Simulation summary

InAlP2 (P3m1) by r²SCAN (remark: without LO-TO splitting) → highest Γ-point phonon frequency 417 1/cm
CdInGaSnAs₄ (#82) by HSE → calculated energy gap 0.5 eV